clean Ge(100)-p(2×2) surface with asymmetric dimers, surface Ge atom (bonded to 3 Ge, and to Cl of the adsorbate; 0.5 Å below the adsorbate-free surface's top heavy atom) beside reacted SiH3Cl (split into SiH3 (on Ge) and Cl (on Ge)), θ = 0.78 nm⁻² / HSE06 ΔSCF on r2SCAN+rVV10 geometries (remark: its lab check passed, but had no case like this; a 3p hole stands in for the 3d one; other products may be lower) / core-level Ge 3d5/2 binding energy (from the vacuum level of the adsorbate-free surface, calibrated to one measured line) 34.30 eV / core-level Ge 3d5/2 binding-energy shift (relative to the substrate's own line) 0.48 eV
pristine Si0.5Ge0.5(100) with buckled dimers in a p(2×2) arrangement, surface Ge atom (bonded to 3 Si, and to B of the adsorbate; 0.4 Å below the adsorbate-free surface's top heavy atom) beside reacted BF3 (split into BF2 (on Ge) and F (on Si)), θ = 0.82 nm⁻² / r2SCAN ΔSCF on r2SCAN+rVV10 geometries (remark: its lab check passed, but had no case like this; one random arrangement of the alloy; a 3p hole stands in for the 3d one; other products may be lower) / core-level Ge 3d5/2 binding energy (from the vacuum level of the adsorbate-free surface, calibrated to one measured line) 34.06 eV / core-level Ge 3d5/2 binding-energy shift (relative to the substrate's own line) 0.14 eV / initial-state part of the Ge 3d5/2 shift (relative to the substrate's own line) -0.05 eV / final-state (screening) part of the Ge 3d5/2 shift (relative to the substrate's own line) 0.19 eV